First-principles data

the reaction SiH4* → SiH3* + H* on Si-terminated tetragonal WSi2(112) precovered with 14.5 O per nm², 1.24 nm² cell by harmonic transition-state theory on RPBE//rev-vdW-DF2 (remark: the surface itself rearranges; the layer rearranges into a lower form than its reference; the layer has a lower arrangement that the search missed; the barrier may be too high, as the path starts above the reactants' lowest state; the layer rearranges into a higher form than its reference, and a lower one may exist; may include a further rebuilding of the surface) => log10 kb (s⁻¹ per site, unit coverages) at 300 °C -8.1
(0001)-oriented hexagonal La2O3 with a hydroxylated surface carrying 10.0 OH sites per nm², surface O atom (bonded to H and 2 La, and to Ti of the adsorbate; level with the adsorbate-free surface's top heavy atom; one of 2 alike) beside the adsorbed product of the step O-H* + TiCl4 → O-TiCl3* + HCl, adsorbate coverage of 0.83 per nm² by r2SCAN+rVV10 (remark: one of several forms of this termination; the surface is metastable, as it has a lower form; the product may have lower forms) => r(O-H) 0.97 Å, length of the shortest oxygen–lanthanum bond 2.51 Å, maximum bond distance r_max(O–La) 2.97 Å, r(O_surf–Ti_ads) 2.01 Å
GeSe (amorphous), one Ar atom, most stable site in a single supercell, center 3.36 Å from the nearest unperturbed host atom, shortest guest–host distance d(Ar–Se) = 3.46 Å by r2SCAN on r2SCAN+rVV10 geometries (remark: not checked against measurements; a learned potential made the glass) => dissolution energy (referenced to the free gas, negative if favorable) 0.02 eV
4H-SiC, rhenium substitutional on silicon (Re_Si), 4H polytype, charge +1, spin 1, on the quasi-cubic site of Si, about C3v symmetry, nucleus: C with 4 Si at 1.88 Å, 4.82 Å from the atom with the most spin, mean of 3 alike by r2SCAN on HSE06 geometries (remark: in a test radical the isotropic part was over 25% off the all-electron value) => isotropic ¹³C hyperfine coupling constant 1.83 MHz, anisotropic ¹³C HFC A_aniso (A∥ = A_iso + 2A_aniso) 0.45 MHz
hydrogenated amorphous silicon-carbon alloy (a-SiC:H) with 42 at.% H (model composition Si40C44H60), reaction Si-H + HBr → Si-Br + H2 of one molecule with one Si-H bond, one representative 1.49 Å bond, attacked Si coordinated by 2 H and 2 C, leaving H by 1 Si by transition-state theory on r2SCAN+rVV10 (remark: not checked against measurements; the glass is a bond-switching model; may be several orders of magnitude too high; no tunnelling or back reaction) => common logarithm of the rate constant in s⁻¹ at T = 25 °C, given a molecule neighboring the bond -6.1, log10(r/s⁻¹) for the per-bond rate r at 25 °C and an equilibrium gas pressure of 1 bar -20.8
initially bare cubic TaN(100), then modified (N replaced by 3 Cl: 1.3 per nm²), recoil ejection of Cl from the surface, Cl knocked outward at 0° to the surface normal, no atom higher, 1 Cl-Ta bond to the substrate, 0.77 nm² supercell at 0 K by r²SCAN => pre-kick Cl-Ta surface-attachment bond length 2.37 Å, Bader partial charge on the recoil chlorine atom before it is kicked -0.62 e, average QTAIM charge of the Ta atoms directly bonded to it before the impulse 2.17 e
bare GaN(10-10), ordered monolayer of the thiol C10H5F17S (R-SH → RS* + H*, R = 1H,1H,2H,2H-perfluorodecyl, H* on a surface anion), 2.03 molecules per nm², 1 per cell by rev-vdW-DF2 (remark: not checked against measurements) => monolayer formation energy per molecule from the uncoated substrate and the vapor (negative values favorable) -3.41 eV, area-normalized reaction energy with respect to the uncoated substrate and the vapor (negative values favorable) -6.9 eV/nm²
isolated Al adatom on Cu(110) under 3% biaxial compressive strain by r2SCAN+rVV10 (remark: not checked against measurements; the adatom is metastable, as it's lower once it enters or rearranges the surface) => lowest-barrier direction's hop activation energy 0.148 eV, hopping barrier in the direction with the second-lowest diffusion barrier 1.240 eV, barrier for replacement of a surface-layer atom by the adatom (exchange process) 0.148 eV
a Si vacancy near the interface of SiO2 on relaxed Si0.25Ge0.75(001), 1.0 Å into the Si0.25Ge0.75 from interface 1, at a site bonded to 1 Ge + 1 O + 2 Si by HSE (remark: one site in one model; its rebonding leaves an atom further out short of a bond) => integrated spin density in charge state 0 0.00 μ_B, shortest O–Si separation across the vacancy, charge state 0 1.65 Å
Be-for-W substitution in amorphous W64B20N16, averaged over sites by PBEsol on r2SCAN geometries (remark: not checked against measurements; a learned potential made the glass) => substitution energy with bulk Be and bulk W as reference states 0.53 eV
NiSi (Pnma, No. 62), randomly distributed substitutional Sb on Si sites, Si-site fraction 24%, overall site fraction 12.0/100, no phonons, direction-averaged by LDA + Kubo-Greenwood on PBEsol geometries (remark: a cell changed shape, which a film might not allow) => electrical resistivity in the T → 0 limit 50.3 μΩ-cm, specific residual resistivity of the defects ρ0/c 4.2 μΩ cm per % of sites
Sc2O3 (amorphous), one Ar atom, at one cell's bottleneck, in a ring of 4 Sc and 4 O atoms, centred 1.15 Å from the nearest atom of the undisturbed glass, closest contact Ar to O 2.44 Å, at the transition state by r2SCAN+rVV10 (remark: a learned potential made the glass; bonds of the glass change; a lower path may be missing) => Bader charge on Ar -0.05 e, maximum atomic displacement of the glass 1.54 Å, deformation energy of the glass 2.63 eV, residual deformation energy of the host after guest removal 0.08 eV
an O vacancy near the interface of SiO2 on Si0.5Ge0.5(001) strained to Si, 5.7 Å into the amorphous SiO2 from interface 1, total charge 0, reaction: Si-Si + a free H atom → Si• + H-Si, or a bridge of H by RPBE (remark: one path at one site in one model; the start is hardly a minimum; not checked against measurements) => ΔE‡ (forward) 0.04 eV, reaction energy ΔEr (EFS − EIS) -1.02 eV
alpha-quartz SiO2 (P3_221, No. 154), sulfur–vacancy complex (S_O–Vac_Si), charge +1, spin 1/2, about C1 symmetry, nucleus: S with 2 O at 1.57 to 1.59 Å, part of the defect and with the most spin by HSE (remark: this charge is never the stable one) => net unpaired spin inside the atomic Voronoi polyhedron 0.533 electrons, site-projected net spin of s character (PAW sphere) 0.027 electrons, PAW-sphere p spin population of the atom 0.351 electrons, d-projected spin magnetization within the atom's PAW sphere 0.018 electrons
clean Ru(10-10), etch step HF(g) → F (on 1 Ru) + H (on 3 Ru) (HF breaking its H-F bond), 0.92 nm² supercell by r2SCAN+rVV10 (remark: not checked against measurements; its electronic state is in doubt; r2SCAN+rVV10's magnetism here may be an artefact) => ETS relative to the separated reactants -0.22 eV
amorphous In-Zn oxide (In:Zn = 1:2), In atom (with a share of the trapped electrons; neighbours O at 2.18, 2.21, 2.22 and 2.35 Å; nearest metal Zn at 2.65 Å; 1.7 Å from the defect) at an O vacancy (charge 0; the missing O was bonded to 2 In and 2 Zn; nearest metals In at 1.7 Å, Zn at 2.1 Å, Zn at 2.4 Å, In at 2.6 Å and Zn at 3.2 Å) by LAK on r2SCAN geometries (remark: such values missed their lab check, which had only other elements; a learned potential made the glass; it may ionize in a larger cell) => ¹¹⁵In nuclear quadrupole coupling constant (C_Q) -129 MHz, EFG asymmetry parameter η 0.68
hydrolytic cleavage of the Si–N bond of SiF2-NH in the cyclic silicon nitride cluster SiF2NH(SiH2NH) by aqueous acid (H3O⁺), reactants plus 3 explicit H2O, etchant conc. 1 M, direct non-adduct route by ωB97M-V/SMD//B3LYP-D4 (remark: this method missed its lab check) => Gibbs free energy of the reactant complex relative to the separated reactants at 25 °C 36.4 kJ/mol, ΔG(separated reactants → product complex) at 25 °C -108.5 kJ/mol
amorphous indium-gallium oxide (3:1 In:Ga), In atom (bonded to 6 O; 3.78 Å from the defect) at an O vacancy with one H 3.2 Å away (charge -1; as H on metal; the missing O was bonded to 4 In; the metals nearest to the vacant site are In at 1.8 Å, In at 1.8 Å, In at 2.4 Å, In at 3.8 Å and In at 3.8 Å) by HSE06 on r2SCAN geometries (remark: such values missed their lab check, which had only other elements; a learned potential made the glass; metals trap two of the electrons, and in HSE06 such forms are almost never as stable as charge +1) => ¹¹⁵In nuclear quadrupole coupling constant (C_Q) 181 MHz
reaction Co(iPr-dad)2* → Co(CH3CH(CH3)NCHCNCH(CH3)CH3)(iPr-dad)* + H* on Co/Si-terminated CoSi2(110), iPr-dad: 1,4-diisopropyl-1,4-diazabutadiene by r2SCAN+rVV10//rev-vdW-DF2 (remark: this method puts whole depositions too far uphill) => ΔE of reaction with adsorbates at infinite separation -2.13 eV
zinc-blende GaAs, gallium–lithium complex (Ga_As–Li_i), charge -1, C3v symmetry, local vibrational mode: the 2nd highest of 3, 2-fold degenerate by r²SCAN => Δω_harm (⁷Li → ⁶Li at the defect) 24.7 cm-1
rutile TiO2 (P42/mnm), Ru on Ti's site, charge +1, spin 3/2, about D2h symmetry by DD-PBE0 on HSE06 geometries => integrated spin density summed over all O sites 0.95 electrons, integrated spin density summed over all Ru sites 1.98 electrons, integrated spin density summed over all Ti sites 0.07 electrons
ZrO2 (polar orthorhombic, Pca2_1) with Sc on 6.25% of cation sites and O-site vacancies of which 1.56% of O sites are compensating and 3.12% uncompensated, 0 GPa, one Zr30Sc2O61 quasirandom supercell, spatially uniform +P to −P switching, tetragonal pathway by r²SCAN (remark: not checked against measurements) => ΔE between final and initial polarization states, E_final − E_initial, with dopants kept on their original sites 10.2 meV per formula unit, c-axis spontaneous polarization, half the polarization change on switching 47.0 μC/cm2
zinc-blende InP (F-43m, No. 216), magnesium–silicon complex (Mg_In–Si_In), charge state 0, Cs symmetry by r²SCAN (remark: further local modes may be missing) => Si–P separation averaged over 4 neighbours of the defect's silicon atom (64-site supercell, single-k-point sampling) 2.311 Å, Mg–P separation averaged over 4 neighbours of the defect's magnesium atom (64-site supercell, single-k-point sampling) 2.541 Å, net integrated spin magnetization 0 μ_B
ordered Hf0.5Zr0.5O2 (P-1, No. 2), cobalt substitutional on hafnium (Co_Hf), ordered phase of the alloy, optimal growth conditions for incorporation, chemical potentials of -1.77 eV (Co) and -9.21 eV (Hf) relative to their elemental references by r2SCAN with HSE06 band edges (remark: a lower state may be missing; not checked against measurements) => ΔEf(q = +2) with the Fermi energy at the VBM 1.33 eV